Computed values

G0W0@r²SCAN (with r²SCAN's spin-orbit coupling added) run on Hg3BeSe4 (P-43m) finished: calculated minimum direct band gap (G0W0+SOC) = 0.76 eV, lowest direct bandgap relative to the fundamental bandgap (one-shot GW with spin-orbit interaction) = 0.00 eV
G0W0@r²SCAN (with r²SCAN's spin-orbit coupling added) run on Tl2BaTe2 (R-3m) finished: calculated minimum direct band gap (G0W0+SOC) = 1.99 eV, lowest direct bandgap relative to the fundamental bandgap (one-shot GW with spin-orbit interaction) = 0.00 eV
G0W0@r²SCAN (with r²SCAN's spin-orbit coupling added) run on LuOBr (P4/nmm) finished: calculated minimum direct band gap (G0W0+SOC) = 6.42 eV, lowest direct bandgap relative to the fundamental bandgap (one-shot GW with spin-orbit interaction) = 0.05 eV
G0W0@r²SCAN (with r²SCAN's spin-orbit coupling added) run on HgZnSeS (R3m) finished: calculated minimum direct band gap (G0W0+SOC) = 1.18 eV, lowest direct bandgap relative to the fundamental bandgap (one-shot GW with spin-orbit interaction) = 0.00 eV
G0W0@r²SCAN (with r²SCAN's spin-orbit coupling added) run on Zn2Si2As3P (C2) finished: calculated minimum direct band gap (G0W0+SOC) = 1.89 eV, lowest direct bandgap relative to the fundamental bandgap (one-shot GW with spin-orbit interaction) = 0.00 eV
G0W0@r²SCAN (with r²SCAN's spin-orbit coupling added) run on Y3GaO6 (Cmc21) finished: calculated minimum direct band gap (G0W0+SOC) = 6.18 eV, lowest direct bandgap relative to the fundamental bandgap (one-shot GW with spin-orbit interaction) = 0.15 eV
G0W0@r²SCAN run on LiSiBO4 (I-4) finished: calculated minimum direct band gap (G0W0+SOC) = 10.80 eV, lowest direct bandgap relative to the fundamental bandgap (one-shot GW with spin-orbit interaction) = 0.53 eV
G0W0@r²SCAN (with r²SCAN's spin-orbit coupling added) run on In2AlN3 (Cmc21) finished: calculated minimum direct band gap (G0W0+SOC) = 2.24 eV, lowest direct bandgap relative to the fundamental bandgap (one-shot GW with spin-orbit interaction) = 0.00 eV
G0W0@r²SCAN (with r²SCAN's spin-orbit coupling added) run on Mg2CdS3 (Cmc21) finished: calculated minimum direct band gap (G0W0+SOC) = 4.43 eV, lowest direct bandgap relative to the fundamental bandgap (one-shot GW with spin-orbit interaction) = 0.00 eV
G0W0@r²SCAN (with r²SCAN's spin-orbit coupling added) run on YAl3N4 (Cm) finished: calculated minimum direct band gap (G0W0+SOC) = 4.69 eV, lowest direct bandgap relative to the fundamental bandgap (one-shot GW with spin-orbit interaction) = 0.59 eV
G0W0@r²SCAN (with r²SCAN's spin-orbit coupling added) run on BiSnSbO6 (P312) finished: calculated minimum direct band gap (G0W0+SOC) = 3.81 eV, lowest direct bandgap relative to the fundamental bandgap (one-shot GW with spin-orbit interaction) = 0.24 eV
G0W0@r²SCAN (with r²SCAN's spin-orbit coupling added) run on Y2Te3 (Fddd) finished: calculated minimum direct band gap (G0W0+SOC) = 1.50 eV, lowest direct bandgap relative to the fundamental bandgap (one-shot GW with spin-orbit interaction) = 0.01 eV
G0W0@r²SCAN (with r²SCAN's spin-orbit coupling added) run on Bi6MoO12 (R-3) finished: calculated minimum direct band gap (G0W0+SOC) = 2.93 eV, lowest direct bandgap relative to the fundamental bandgap (one-shot GW with spin-orbit interaction) = 0.36 eV
G0W0@r²SCAN (with r²SCAN's spin-orbit coupling added) run on HgZnS2 (R3m) finished: calculated minimum direct band gap (G0W0+SOC) = 1.48 eV, lowest direct bandgap relative to the fundamental bandgap (one-shot GW with spin-orbit interaction) = 0.00 eV
G0W0@r²SCAN (with r²SCAN's spin-orbit coupling added) run on Ba2ZnS3 (Pnma) finished: calculated minimum direct band gap (G0W0+SOC) = 3.50 eV, lowest direct bandgap relative to the fundamental bandgap (one-shot GW with spin-orbit interaction) = 0.00 eV
G0W0@r²SCAN (with r²SCAN's spin-orbit coupling added) run on MgMoN2 (P63/mmc) finished: calculated minimum direct band gap (G0W0+SOC) = 2.19 eV, lowest direct bandgap relative to the fundamental bandgap (one-shot GW with spin-orbit interaction) = 0.88 eV